Calculated properties

| Formula | Case | Functional | Remark | Nearest-neighbour distance from Rh [Å] |
|---|---|---|---|---|
| an extra Rh atom in organosilicate glass (SiCOH) with CH2 as a quarter of its bridges | charge -1, mean over cells' lowest sites | DFT (r2SCAN) | this method missed its lab check; the glass is a bond-switching model | 1.51 |